Simulation summary

crystal, case, theory, remark, O 1s XPS binding energy shift (initial-state approximation) referenced to the mean of all O sites in the defect-free film [eV], initial-state O 1s core-level shift (CLS) from the same atom's binding energy in the pristine structure [eV]
low-density non-crystalline InGaZnO4 (mass density 4.75 g/cm³), "O atom (bonded to 1 In, 1 Ga and 1 Zn; 3.94 Å from the defect) at an O vacancy holding one H (charge +1; as H on metal; the missing O was bonded to 1 In, 2 Ga and 1 Zn; nearest metals Ga at 1.9 Å, Ga at 2.2 Å, In at 2.3 Å, Zn at 2.5 Å and Ga at 3.0 Å)", r2SCAN, "not checked against measurements; a learned potential made the glass; without the cell's charged background, about 0.2 eV higher per unit of positive charge; with the core hole its sign may differ", -0.07, 0.05